DFT results

When the reaction [C2H3O2]* + Hf(OtBu)4 → OtBu* + [C2H3O2]Hf(OtBu)3* (Hf(OtBu)4 = tetrakis(tert-butoxo)hafnium) at a full inhibitor layer of acetic acid (bound by AcOH + OH* → C2H3O2* + H2O; 6.7 per nm²) on amorphous HfO₂ surface with an OH density of 6.7 nm⁻² (1.19 nm² periodic slab, gas held at 10 Pa) is calculated with transition-state theory on HSE06-D3(BJ)//r2SCAN+rVV10 (remark: not checked against measurements; crowded by its periodic images; from a constrained structure, not a true saddle; one patch of a glass that a learned potential made; other bonds change too; the product can fall back, so it assumes a further step that takes 1 s; with estimated vibrations), the log10 of the site-normalized net reaction rate in s⁻¹ at 150 °C, with competing channels neglected is -31.6, the log10 of the site-normalized net reaction rate in s⁻¹ at 250 °C, with competing channels neglected is -29.6 and the log10 of the site-normalized net reaction rate in s⁻¹ at 350 °C, with competing channels neglected is -28.3.

We ran transition-state theory on rev-vdW-DF2//r2SCAN+rVV10 on the reaction Ru(EtCp)2 → Ru(EtCp)* + EtCp* (Ru(EtCp)2 = bis(ethylcyclopentadienyl)ruthenium) at a full inhibitor layer of ethanol (bound by EtOH → C2H5O* + ½ H2; 6.7 per nm²) on bare tungsten(110) (1.48 nm² periodic slab, gas held at 10 Pa) (remark: not checked against measurements; from a constrained structure, not a true saddle; the final products' energy is unknown; the inhibitors move aside, over an unknown barrier; with estimated vibrations) and found that its log10 of the site-normalized net reaction rate in s⁻¹ at 150 °C, with competing channels neglected is -84.1, its log10 of the site-normalized net reaction rate in s⁻¹ at 250 °C, with competing channels neglected is -68.4 and its log10 of the site-normalized net reaction rate in s⁻¹ at 350 °C, with competing channels neglected is -57.7.

When the reaction MoO2Br2 → MoO2Br2* (in which the surface's Si-N bond parts) on amorphous Si3N4 with 4.3 NH2 and 4.3 NH per nm² (1.16 nm² cell, gas at 10 Pa) is calculated with transition-state theory on rev-vdW-DF2//r2SCAN+rVV10 (remark: this method missed its lab check on sticking probabilities; its edge-sharing tetrahedra may be unusually reactive; one patch of a glass that a learned potential made; the product can fall back, so it assumes a further step that takes 1 s; the slab has a lower form; with estimated vibrations), the log10 of the site-normalized net reaction rate in s⁻¹ at 150 °C, with competing channels neglected is 0.2, the log10 of the site-normalized net reaction rate in s⁻¹ at 250 °C, with competing channels neglected is -1.2, the log10 of the site-normalized net reaction rate in s⁻¹ at 350 °C, with competing channels neglected is -3.2 and the log10 of the site-normalized net reaction rate in s⁻¹ at 450 °C, with competing channels neglected is -4.6.

When the reaction OH* + BuCCH → C6H9* + H2O (BuCCH = 1-hexyne) on methylated a-SiO₂ slab modeling SiOCH, bearing 2.8 Si-CH₃ groups and 1.4 OH groups per nm² (1.45 nm² periodic slab, gas held at 10 Pa) is calculated with transition-state theory on rev-vdW-DF2//r2SCAN+rVV10 (remark: this method missed its lab check on sticking probabilities; one patch of a glass that a learned potential made; the slab may have a lower form; with estimated vibrations), the log10 of the site-normalized net reaction rate in s⁻¹ at 150 °C, with competing channels neglected is -18.6, the log10 of the site-normalized net reaction rate in s⁻¹ at 250 °C, with competing channels neglected is -15.3, the log10 of the site-normalized net reaction rate in s⁻¹ at 350 °C, with competing channels neglected is -13.0 and the log10 of the site-normalized net reaction rate in s⁻¹ at 450 °C, with competing channels neglected is -11.3.

We ran transition-state theory on rev-vdW-DF2//r2SCAN+rVV10 on the reaction Ru(dmbd)(CO)3 → Ru(dmbd)(CO)2* + CO* (Ru(dmbd)(CO)3 = tricarbonyl(2,3-dimethylbutadiene)ruthenium) at a full inhibitor layer of 3-hexyne (bound by hexyne → C6H9* + ½ H2; 2.7 per nm²), less one molecule per cell, on bare copper(111) (1.48 nm² periodic slab, gas held at 10 Pa) (remark: not checked against measurements; from a constrained structure, not a true saddle; the inhibitors move aside, over an unknown barrier; the product can fall back, so it assumes a further step that takes 1 s; the top may be a constrained point on the way into the layer; with estimated vibrations) and found that its log10 of the site-normalized net reaction rate in s⁻¹ at 150 °C, with competing channels neglected is -15.0, its log10 of the site-normalized net reaction rate in s⁻¹ at 250 °C, with competing channels neglected is -15.3 and its log10 of the site-normalized net reaction rate in s⁻¹ at 350 °C, with competing channels neglected is -15.5.

When the reaction Ru(C6H6)(chd) → Ru(chd)* + C6H6* (Ru(C6H6)(chd) = (benzene)(1,3-cyclohexadiene)ruthenium) at a full inhibitor layer of aniline (bound by aniline → C6H6N* + ½ H2; 1.9 per nm²) on bare ruthenium(0001) (1.57 nm² periodic slab, gas held at 10 Pa) is calculated with transition-state theory on rev-vdW-DF2//r2SCAN+rVV10 (remark: not checked against measurements; a spectator ligand has slipped on or left its metal; from a constrained structure, not a true saddle; the inhibitors move aside, over an unknown barrier; the product can fall back, so it assumes a further step that takes 1 s; the top may be a constrained point on the way into the layer; with estimated vibrations), the log10 of the site-normalized net reaction rate in s⁻¹ at 150 °C, with competing channels neglected is -5.3, the log10 of the site-normalized net reaction rate in s⁻¹ at 250 °C, with competing channels neglected is -5.9 and the log10 of the site-normalized net reaction rate in s⁻¹ at 350 °C, with competing channels neglected is -7.3.

We ran transition-state theory on HSE06-D3(BJ)//r2SCAN+rVV10 on the reaction Ru(tmm)(CO)3 → Ru(tmm)(CO)2* + CO (Ru(tmm)(CO)3 = tricarbonyl(trimethylenemethane)ruthenium) at a full inhibitor layer of butylphosphonic acid (bound by BuPO3H2 + OH* → PC4H10O3* + H2O; 5.4 per nm²) on amorphous Al₂O₃ surface with an OH density of 7.2 nm⁻² (1.11 nm² periodic slab, gas held at 10 Pa) (remark: not checked against measurements; a structure isn't fully relaxed; a surface atom is drawn up, over an unknown barrier; from a constrained structure, not a true saddle; one patch of a glass that a learned potential made; the final products' energy is unknown; the reference layer relaxed to a lower form; the slab has a lower form; with estimated vibrations) and found that its log10 of the site-normalized net reaction rate in s⁻¹ at 150 °C, with competing channels neglected is -183.6, its log10 of the site-normalized net reaction rate in s⁻¹ at 250 °C, with competing channels neglected is -148.6 and its log10 of the site-normalized net reaction rate in s⁻¹ at 350 °C, with competing channels neglected is -124.8.

We ran transition-state theory on optB88-vdW//r2SCAN+rVV10 on the reaction MoO2(acac)2 → MoO(acac)2* + O* (MoO2(acac)2 = bis(acetylacetonato)dioxomolybdenum) at a full inhibitor layer of acetylacetone (enol) (bound by Hacac → C5H7O2* + ½ H2; 3.3 per nm²) on bare molybdenum(110) (1.54 nm² periodic slab, gas held at 10 Pa) (remark: not checked against measurements; from a constrained structure, not a true saddle; the inhibitors move aside, over an unknown barrier; the product can fall back, so it assumes a further step that takes 1 s; the top may be a constrained point on the way into the layer; with estimated vibrations) and found that its log10 of the site-normalized net reaction rate in s⁻¹ at 150 °C, with competing channels neglected is -12.2, its log10 of the site-normalized net reaction rate in s⁻¹ at 250 °C, with competing channels neglected is -13.4 and its log10 of the site-normalized net reaction rate in s⁻¹ at 350 °C, with competing channels neglected is -14.2.

We ran transition-state theory on optB88-vdW//r2SCAN+rVV10 on the reaction MoCl5 → MoCl5* (between the inhibitors) at a full inhibitor layer of benzotriazole (bound by benzotriazole → C6H4N3* + ½ H2; 5.0 per nm²), less one molecule per cell, on bare TiN(100) surface (1.78 nm² periodic slab, gas held at 10 Pa) (remark: not checked against measurements; from a constrained structure, not a true saddle; its electronic state is in doubt; the adsorbed precursor is ionized, so this holds only at about one per cell; the product can fall back, so it assumes a further step that takes 1 s; the top may be a constrained point on the way into the layer; with estimated vibrations) and found that its log10 of the site-normalized net reaction rate in s⁻¹ at 250 °C, with competing channels neglected is -6.0, its log10 of the site-normalized net reaction rate in s⁻¹ at 400 °C, with competing channels neglected is -7.0 and its log10 of the site-normalized net reaction rate in s⁻¹ at 550 °C, with competing channels neglected is -8.4.